First-principles data

SrCuN in P63/mmc, hexagonal | DFT-PBEsol | E_f -0.15 eV atom⁻¹
Ga2AlN3 in Imm2, orthorhombic, +1% [010] uniaxial strain | DFT-PBEsol | average volume per atom 11.1 Å^3/atom
PtNi3SiGe3 in Pm, monoclinic | MS2 (remark: doubtful: it includes the strain energy of another functional's geometry) | E_f -0.40 eV atom⁻¹
CuZnSn2O6 in R3 | DFT-PBEsol (remark: doubtful: it includes the strain energy of another functional's geometry) | E_f -1.40 eV atom⁻¹